DFT results

1. LaY₃Mg₂ in P4/mmm: r2SCAN meta-GGA total magnetic moment per atom 0.08 μ_B/atom
2. Fe₅Si₃ in Pbam: r2SCAN meta-GGA total magnetic moment per atom 0.00 μ_B/atom; vs measured: Fe5Si3 (D8_8 (Mn5Si3 type), P63/mcm): saturation moment per atom 0.606 μB (0 K)
3. BaYVO₄ in Pnma: r2SCAN+U total magnetic moment per atom 0.00 μ_B/atom
4. PaTi₆Sn₄ in R-3m: r2SCAN meta-GGA total magnetic moment per atom 0.40 μ_B/atom
5. Zr3(AsO4)4(O2)2 in P-1: r2SCAN meta-GGA total magnetic moment per atom 0.00 μ_B/atom
6. Cs4Co3F10 in P-1: r2SCAN+U total magnetic moment per atom 0.00 μ_B/atom
7. Bi₂CuO₄ in I4/mmm: r2SCAN meta-GGA total magnetic moment per atom 0.00 μ_B/atom
8. La₂MgCo in P4/mmm: r2SCAN meta-GGA total magnetic moment per atom 0.26 μ_B/atom